Simulation summary

We ran LAK on SnHf3O8 [C222, no. 21] and found that its volume is 14.0 Å³ per atom.

We ran r2SCAN on NaBiS2 (sodium bismuth sulfide) [R-3m, no. 166] and found that its formation energy is -0.90 eV/atom.

When ZnMgO2 [R-3m, no. 166] (-1.5% biaxial strain in the (0001) plane) is calculated with PBE (remark: without LO-TO splitting), the highest Γ-point phonon frequency is 542 cm-1.

When In3Ga2AlSb6 [P3m1] (P3m1 order with 25% unlike pairs) is calculated with MACE-MPA-0 (machine-learned potential), the elastic stiffness coefficient c44 is 17.70 GPa, the highest zone-center phonon frequency of the computed cell is 282.9 cm-1 and the energy difference ΔE with respect to the P3m1 arrangement having 0% dissimilar-atom pairs is -0.871 meV atom⁻¹.

We ran PBE on In5AlP6 [P-4m2] (-2.4% uniaxial strain along [001]) and found that its strain averaged over the two transverse directions is 0.832 %.

When CuVCl2F [C2/m, no. 12] is calculated with revTPSS, the calculated E_g is 0.68 eV.

When MoWTaP3 [Cm, no. 8] (-3% biaxial strain in the (100) plane) is calculated with PBE, the DOS near E_F (about ±0.2 eV) is 0.468 states/eV per atom, the strain energy is 36.65 meV atom⁻¹ and the avg. in-plane stress (+ = tension) is -13.52 GPa.

When GeSi3 [P3m1, no. 156] is calculated with PET-MAD-S 1.6 (machine-learned potential), the isotropic shear modulus μ (Hill approximation) is 53.37 GPa, the E_VRH is 132.2 GPa, the elastic stiffness coefficient c11 is 160.8 GPa, the elastic stiffness coefficient c12 is 53.39 GPa, the elastic stiffness coefficient c13 is 34.75 GPa and the elastic stiffness coefficient c33 is 189.5 GPa.

We ran PBEsol on Pt4GeSi3 [Cmc2_1, no. 36] (+0.5% biaxial strain in the (001) plane) and found that its DOS near E_F (about ±0.4 eV) is 0.259 states/eV per atom, its strain energy is 0.598 meV atom⁻¹ and its avg. in-plane stress (+ = tension) is 1.389 GPa.

When Zr2WVO8 [Cmmm] is calculated with r2SCAN, the volume is 12.0 Å³ per atom.

When Ge3Sn [P-4m2, no. 115] is calculated with PBEsol, the DOS near E_F (about ±0.2 eV) is 0.060 states/eV per atom, the isotropic shear modulus μ (Hill approximation) is 36.78 GPa, the E_VRH is 91.29 GPa, the elastic stiffness coefficient c11 is 112.4 GPa, the elastic stiffness coefficient c12 is 22.50 GPa and the elastic stiffness coefficient c13 is 41.13 GPa.

When SnSi4C5 [P3m1, no. 156] is calculated with GFN1-xTB (tight binding), the calculated minimum direct energy gap is 2.495 eV.